First-principles data

r²SCAN molecular dynamics run on unhydroxylated α-quartz SiO2(0001) terminated by siloxane bridges, one impact of a neutral 25 eV Ar atom, incident along the normal, aimed at a point 0.1 Å from the highest Si atom, on a line that passes 1.57 Å from O at the top and 1.51 Å from O 0.1 Å below the top, slab at 0 K (remark: one trajectory, not a mean) finished: kinetic energy of the remaining atoms at the end of the simulation (537 fs) = 3.06 eV, potential-energy increase ΔE_p in the final frame, at 537 fs = 2.67 eV, energy transferred to the surrounding solid, modelled by damping, over the full 537 fs trajectory = 16.78 eV